Computed values

Crystal & Symmetry & Method & Remark & Enthalpy of mixing ΔH$_{mix}$ from the F222 end members ZrTiGe$_2$Si$_2$ and HfTiGe$_2$Si$_2$ [meV/atom] \\
\hline
orthorhombic ordered Hf$_{0.25}$Zr$_{0.25}$Ti$_{0.5}$GeSi & C222 & DFT-LDA & doubtful: it includes the strain energy of another functional's geometry & 0.110 \\